Calculated properties

YbCuBi (P63mc) by r²SCAN → resistivity times mean free path along worst axis 108 ×10⁻¹⁶ Ω m²
La5AlTe4 (I4/m) by r2SCAN+rVV10 → resistivity times mean free path along worst axis 33.2 ×10⁻¹⁶ Ω m²
ordered AgGa0.5Al1.5 (P2_1/m) by r²SCAN → resistivity times mean free path along worst axis 21.6 ×10⁻¹⁶ Ω m²
Ba3La3MgSe8 (R-3m) by r2SCAN+rVV10 → resistivity times mean free path along worst axis 53.2 ×10⁻¹⁶ Ω m²
Ca2YSn9 (P4/mmm) by r²SCAN → resistivity times mean free path along worst axis 15.4 ×10⁻¹⁶ Ω m²
Nb2WZn (P4/mmm) by r²SCAN → resistivity times mean free path along worst axis 23.4 ×10⁻¹⁶ Ω m²
Au7Zn3Ga (C2/m) by r²SCAN → resistivity times mean free path along worst axis 14.8 ×10⁻¹⁶ Ω m²
TiGaGe (Cmcm) by r²SCAN → resistivity times mean free path along worst axis 17.0 ×10⁻¹⁶ Ω m²
La4ThP5 (I4/m) by r2SCAN+rVV10 → resistivity times mean free path along worst axis 37.2 ×10⁻¹⁶ Ω m²
Y4PdS2 (Cmcm) by r²SCAN → resistivity times mean free path along worst axis 61.2 ×10⁻¹⁶ Ω m², spin polarisation of current -16 %
ZrNi4 (C2/m) by r²SCAN → resistivity times mean free path along worst axis 15.9 ×10⁻¹⁶ Ω m², spin polarisation of current 9 %
ordered Hf0.5Zr1.5Zn (P4/mmm) by r²SCAN → resistivity times mean free path along worst axis 41.2 ×10⁻¹⁶ Ω m²
Mg4Sn5 (I4/mmm) by r²SCAN → resistivity times mean free path along worst axis 11.7 ×10⁻¹⁶ Ω m²
Bi2AsSe (R-3m) by r2SCAN+rVV10 → resistivity times mean free path along worst axis 14.0 ×10⁻¹⁶ Ω m²
V12CuGe3 (Pmmm) by r²SCAN → resistivity times mean free path along worst axis 22.3 ×10⁻¹⁶ Ω m²
Y2RuCu (P4/mmm) by r²SCAN → resistivity times mean free path along worst axis 12.3 ×10⁻¹⁶ Ω m²
NbCoIr (P6_3/mmc) by r²SCAN → resistivity times mean free path along worst axis 26.5 ×10⁻¹⁶ Ω m²
MgMn5S8 (I-4m2) by r²SCAN → resistivity times mean free path along worst axis 60.6 ×10⁻¹⁶ Ω m², spin polarisation of current 9 %
Sc2FeAl3 (P6_3/mmc) by r²SCAN → resistivity times mean free path along worst axis 29.4 ×10⁻¹⁶ Ω m²
Cu2NiGeO4 (Fmm2) by r2SCAN+U → resistivity times mean free path along worst axis 233 ×10⁻¹⁶ Ω m², spin polarisation of current 19 %
MoCrNi14 (P4/mmm) by r²SCAN → resistivity times mean free path along worst axis 18.2 ×10⁻¹⁶ Ω m², spin polarisation of current 1 %
CaTiIr (P4/nmm) by r²SCAN → resistivity times mean free path along worst axis 31.9 ×10⁻¹⁶ Ω m², spin polarisation of current 6 %
VWMo (C2/m) by r²SCAN → resistivity times mean free path along worst axis 8.84 ×10⁻¹⁶ Ω m²
Th6RuSn2 (P-62m) by r²SCAN → resistivity times mean free path along worst axis 34.1 ×10⁻¹⁶ Ω m²